First-principles data

DFT-r2SCAN gives monoclinic In<sub>3</sub>Al<sub>2</sub>Sb<sub>3</sub>As<sub>2</sub> [#8] ((001) plane strained biaxially by -1%) an energy difference ΔE with respect to the unstrained lattice of 1.788 meV atom⁻¹ and an average in-plane stress (tensile positive) of -0.963 GPa.

DFT-HSE06 predicts that rhombohedral LaCuO<sub>3</sub> [#167] ((0001) biaxial strain, ε<sub>∥</sub> = +1%, ε<sub>⊥</sub> = 0) has an average DOS within approximately ±0.2 eV of the Fermi level of 0.165 states/eV per atom.

DFT-PBEsol predicts that monoclinic Co<sub>4</sub>Pd<sub>3</sub>Ni<sub>2</sub> [#12] has an average DOS within approximately ±0.2 eV of the Fermi level of 0.999 states/eV per atom, a spin polarisation of the electronic states near the Fermi level of -69.83 % and a largest single-site spin moment (m<sub>max</sub>) of 1.865 μ_B.

DFT (LDA) predicts that monoclinic InAl<sub>3</sub>As<sub>2</sub>P<sub>2</sub> [#6] (in the GaAl<sub>3</sub>As<sub>2</sub>P<sub>2</sub> lattice) has a theoretical band gap of 1.30 eV.

DFT-r2SCAN gives KHgN3O6 [R3, rhombohedral] a mean atomic volume of 14.5 Å^3/atom.

r2SCAN+D3(BJ) predicts that triclinic C<sub>4</sub>H<sub>5</sub>BrClN<sub>3</sub> [#2] ((001) plane strained biaxially by +4.5%) (remark: doubtful) has an effective mass of electrons of 3.37 mₑ.

DFT-PBEsol gives tetragonal ScZrCoZn [#99] a mean atomic volume of 16.5 Å^3/atom.

DFT-PBEsol gives monoclinic In<sub>2</sub>GaAlO<sub>6</sub> [#8] ((010) plane strained biaxially by +1%) an effective mass of electrons of 0.22 mₑ.

DFT-HSE06 gives cubic YPo [#225] a theoretical band gap of 0.00 eV.

GLLB-SC gives wurtzite GaP (sheared by +3% between the [1-100] and [0001] axes) (remark: doubtful) an effective mass of electrons of 0.19 mₑ. In the lab, GaP (F-43m) shows an electron mass of 0.25 m_e (n-type, cyclotron mass, B along [100], pulsed-field cyclotron resonance).

DFT (LDA) gives triclinic C<sub>7</sub>H<sub>6</sub>N<sub>4</sub>Se<sub>3</sub> [#2] (remark: doubtful: it includes the strain energy of another functional's geometry) a ΔH<sub>f</sub> of 0.08 eV atom⁻¹.

PET-OMAD-S (machine-learned potential) gives ZrTa3Zn2 [Fmm2] (remark: without LO-TO splitting) a highest optical phonon frequency at Γ of 278 cm⁻¹.